Q: What does DFT-HSE06 give for Na<sub>3</sub>Ag<sub>3</sub>CuF<sub>8</sub> (sodium silver copper fluoride) (C2/m, no. 12)?
A: The calculated least direct gap is 3.51 eV.

Task: estimate the r²SCAN shifted to the HSE06 gap result for RbAcGeO<sub>4</sub> (P2<sub>1</sub>/m, no. 11).
Answer: refractive index at 589 nm (along b) 1.71, refractive index at 589 nm (nearly perpendicular to the ab plane) 1.71 and refractive index at 589 nm (at 4° from a) 1.76

Q: What does DFT-r2SCAN give for the Zr-Ta-Fe compound Zr<sub>2</sub>Ta<sub>3</sub>Fe (P6<sub>3</sub>/mmc, no. 194)?
A: The states at the Fermi level is 0.73 per eV per atom.

Q: What does r²SCAN+rVV10 give for Cs2Ca2InCl7 (I4/mmm)?
A: The electron density of states mass is 1.3 m_e, the effective density of conduction states at 300 K is 3.6e+19 per cm³, the distance to the next conduction band is 0.47 eV, the hole mass is 2.4 m_e, the hole density of states mass is 4.3 m_e and the effective density of valence states at 300 K is 2.3e+20 per cm³.

Q: What does r²SCAN+rVV10 give for Na<sub>2</sub>Sc<sub>2</sub>PaSe<sub>6</sub> (sodium scandium protactinium selenide) (C2/m, no. 12)?
A: The electron density of states mass is 1.4 m_e, the effective density of conduction states at 300 K is 4.3e+19 per cm³, the distance to the next conduction band of its spin is 0.12 eV, the distance to the conduction bottom of the other spin is 0.09 eV, the hole mass is 46 m_e and the hole density of states mass is 13 m_e.

Q: What does DFT-r2SCAN give for the Mg-Cr-Rh compound Mg<sub>3</sub>CrRh<sub>4</sub> (P4/mmm, no. 123)?
A: The resistivity times mean free path along worst axis is 15.6 ×10⁻¹⁶ Ω m².

Q: What does DFT-r2SCAN give for the Cu-Ag compound Cu<sub>7</sub>Ag (C2/m, no. 12)?
A: The mean Bader charge (Cu) is 0.02 e and the mean Bader charge (Ag) is -0.13 e.

Task: estimate the r²SCAN+U result for Cs<sub>2</sub>CaPuBr<sub>6</sub> (cesium calcium plutonium bromide) (Fm-3m, no. 225).
Answer: mean Bader basin volume (Cs) 44.2 Å³, mean Bader basin volume (Ca) 13.4 Å³, mean Bader basin volume (Pu) 24.3 Å³ and mean Bader basin volume (Br) 44.1 Å³

Q: What does DFT-r2SCAN give for Ta2WAu (Cmmm)?
A: The electrons per atom (filled shells, Ta 5d) is 4.1, the band centre from the Fermi level (filled shells, Ta 5d) is -2.32 eV, the electrons per atom (filled shells, W 5d) is 4.9, the band centre from the Fermi level (filled shells, W 5d) is -2.60 eV, the electrons per atom (filled shells, Au 5d) is 9.5 and the band centre from the Fermi level (filled shells, Au 5d) is -5.43 eV.

Task: estimate the DFT-HSE06 result for Cs<sub>3</sub>TlCa<sub>2</sub>Cl<sub>9</sub> (cesium thallium calcium chloride) (P-3m1, no. 164).
Answer: sizes of the largest moments within atomic spheres (Tl) 0.31 μB

Q: What does DFT-r2SCAN give for Y<sub>2</sub>Co<sub>2</sub>Te (yttrium cobalt telluride) (P6<sub>3</sub>/mmc, no. 194)?
A: The electrons per atom (filled shells, Te 5p) is 4.6 and the band centre from the Fermi level (filled shells, Te 5p) is -3.33 eV.

Q: What does DFT-r2SCAN give for Ca6Rh5O15 (R32)?
A: The calculated least direct gap is 0.20 eV.

Task: estimate the DFT-r2SCAN result for CaCu4ZnGa2 (R-3m).
Answer: interband ε2 (0.5 eV) 52, interband ε2 (0.75 eV) 27, interband ε2 (1 eV) 32, interband ε2 (1.25 eV) 30, interband ε2 (1.5 eV) 23 and interband ε2 (2 eV) 11

Q: What does DFT-r2SCAN give for the La-Rh-Ga compound La<sub>5</sub>Rh<sub>2</sub>Ga<sub>5</sub> (C2/m, no. 12)?
A: The electrons per atom (filled shells, La 5d) is 2.1, the band centre from the Fermi level (filled shells, La 5d) is -2.01 eV, the electrons per atom (filled shells, La 4f) is 0.2, the band centre from the Fermi level (filled shells, La 4f) is -1.51 eV, the electrons per atom (filled shells, Rh 4d) is 8.3 and the band centre from the Fermi level (filled shells, Rh 4d) is -2.57 eV.

Q: What does r²SCAN+rVV10 shifted to the HSE06 gap give for Rb2H2Te (C2/c)?
A: The refractive index at long wavelengths is 1.88, the electronic permittivity is 3.54, the refractive index at 589 nm is 1.98, the birefringence at long wavelengths is 0.032, the birefringence at 589 nm is 0.042 and the Abbe number is 12.

Task: estimate the DFT-r2SCAN result for the Y-Au-Ga compound Y<sub>3</sub>Au<sub>2</sub>Ga (P4/mmm, no. 123).
Answer: states at Fermi level with spin-orbit coupling 0.53 per eV per atom

Q: What does DFT-r2SCAN give for LaCu<sub>3</sub>S<sub>3</sub> (lanthanum copper sulfide) (R-3, no. 148)?
A: The formation energy is -1.03 eV/atom.

Q: What does DFT-r2SCAN give for Fe<sub>2</sub>Pd<sub>6</sub>Sb (iron palladium antimonide) (Fmmm, no. 69)?
A: The states at the Fermi level per eV per atom of its element (Fe 3d) is 0.53, the states at the Fermi level per eV per atom of its element (Pd 4d) is 0.19, the states at the Fermi level per eV per atom of its element (Sb 5s) is 0.064 and the states at the Fermi level per eV per atom of its element (Sb 5p) is 0.31.

Q: What does DFT-r2SCAN give for Ca2PdAuN (P4/mmm)?
A: The field gradient Vzz (Ca) is -6.50 ×10²¹ V/m², the field gradient's asymmetry (Ca) is 0.17, the quadrupole coupling size (Ca) is 6.42 MHz, the highest NQR line (Ca) is 1.37 MHz, the field gradient Vzz (N) is 2.56 ×10²¹ V/m² and the field gradient's asymmetry (N) is 0.00.

Q: What does r²SCAN+rVV10 give for CsInP (C2/m)?
A: The electron density of states mass is 1.0 m_e, the effective density of conduction states at 300 K is 2.6e+19 per cm³, the distance to the next conduction band is 0.70 eV, the hole mass is 0.98 m_e, the hole density of states mass is 2.0 m_e and the effective density of valence states at 300 K is 7.2e+19 per cm³.

Task: estimate the DFT-r2SCAN result for the Ca-Mg-Pd compound CaMg<sub>3</sub>Pd<sub>2</sub> (P6/mmm, no. 191).
Answer: interband ε2 (3 eV) 4.9 and interband ε2 (5 eV) 3.5

Q: What does DFT-r2SCAN give for the Sc-Pd-Al compound Sc<sub>6</sub>Pd<sub>5</sub>Al (Cmmm, no. 65)?
A: The field gradient Vzz (Al) is -0.83 ×10²¹ V/m², the field gradient's asymmetry (Al) is 0.63, the quadrupole coupling size (Al) is 2.94 MHz and the highest NQR line (Al) is 0.828 MHz.

Task: estimate the DFT-r2SCAN result for Mn5Ru6Si (Immm).
Answer: net magnetic moment 0.00 μB/atom

Task: estimate the DFT-r2SCAN result for PdSbSe (P2<sub>1</sub>3, no. 198).
Answer: reflectance (450 nm) 49 %, reflectance (550 nm) 45 %, reflectance (633 nm) 47 % and reflectance (650 nm) 49 %

Task: estimate the r²SCAN+rVV10 result for Tl<sub>2</sub>HgReCl<sub>8</sub> (thallium mercury rhenium chloride) (P-1, no. 2).
Answer: formation energy -1.04 eV/atom

Q: What does DFT-r2SCAN give for Ba<sub>2</sub>Pt<sub>6</sub>SnSb (barium platinum tin antimonide) (C2/m, no. 12)?
A: The unscreened plasma energy of free electrons is 3.20 eV, the least unscreened plasma energy over polarisations is 2.43 eV, the lowest plasmon is 10.97 eV, the plasmonic quality −ε1/ε2 at 633 nm is 0.03, the sunlight absorbed by an opaque piece is 44 % and the daylight through a 10 nm film is 25 %.

Task: estimate the DFT-r2SCAN result for Rb<sub>4</sub>Pa<sub>3</sub>UO<sub>12</sub> (rubidium protactinium uranium oxide) (Im-3m, no. 229).
Answer: magnetisation 0.035 T

Q: What does DFT-HSE06 give for HfP<sub>2</sub>O<sub>6</sub>F<sub>2</sub> (P-3m1, no. 164)?
A: The calculated band gap is 6.71 eV.

Q: What does DFT-r2SCAN give for the Sc-Ru-Rh-Ga compound Sc<sub>4</sub>Ru<sub>2</sub>RhGa (R-3m, no. 166)?
A: The resistivity times mean free path along worst axis is 13.2 ×10⁻¹⁶ Ω m².

Task: estimate the r²SCAN+rVV10 result for Rb<sub>2</sub>CdU<sub>2</sub>Te<sub>6</sub> (rubidium cadmium uranium telluride) (C2/m, no. 12).
Answer: energy above hull 63 meV/atom, cohesive energy 3.71 eV/atom, density 5.85 g/cm³ and formation energy with spin-orbit coupling -0.982 eV/atom

Task: estimate the r²SCAN+rVV10 result for C<sub>4</sub>H<sub>5</sub>CoN<sub>9</sub> (P2<sub>1</sub>/c, no. 14).
Answer: bulk over shear modulus 2.46, longitudinal sound speed 4.57 km/s, transverse sound speed 2.34 km/s, mean sound speed 2.63 km/s, Debye temperature 360 K and minimum lattice thermal conductivity 1.1 W/(m K)

Q: What does r²SCAN shifted to the HSE06 gap give for LuNbO<sub>4</sub> (lutetium niobium oxide) (P2/c, no. 13)?
A: The refractive index at 589 nm (at 9° from c) is 2.14, the refractive index at 589 nm (along b) is 2.16 and the refractive index at 589 nm (nearly perpendicular to the bc plane) is 2.27.